| crystal | symmetry | case | theory | remark | result | lab value |
|---|---|---|---|---|---|---|
| silicon pyrophosphate (SiP2O7) | P63/m | (10-11) facet | r2SCAN+rVV10 | - | surface energy 1.28 J/m² | - |
| Ni7Pd | Fm-3m | element: Pd | DFT-r2SCAN | - | surface energy of the lowest termination of the easiest face 1.69 J/m²; work function of the lowest termination of the easiest face 4.82 eV | - |
| Ni3Al2 | I4/mmm | - | DFT-r2SCAN | - | net magnetic moment 0.00 μB per atom | - |
| GdSn22TaO48 | Cmm2 | - | DFT-r2SCAN | the magnetic order is undecided | net magnetic moment 0.10 μB per atom | - |
| silica (SiO2) | C2/c | (100) facet | DFT-r2SCAN | - | surface energy 1.56 J/m² | SiO2 (amorphous, fused silica): mean surface energy = 0.3 J/m² (approximate, solid-vapour) |
| Co3NiIr2 | Pm | - | DFT-r2SCAN | - | volume 12.1 Å³ per atom | - |
| Co2NiN | C2221 | - | DFT-r2SCAN | - | density 8.18 g/cm³; cohesive energy 4.59 eV/atom; states at Fermi level 0.427 per eV per atom | - |
| Ti6Ga2C3Bi2 | P-3m1 | - | r2SCAN+rVV10 | - | net magnetic moment 0.00 μB per atom | - |